Li2U3V2O15 (I41/amd) | r2SCAN (on a learned potential's structures, which DFT didn't relax again where its forces were small, with any size correction from that potential's own relaxations) (remark: here with no correction for the supercell's size) | migration barrier for interstitial H in all three directions: 1.24 eV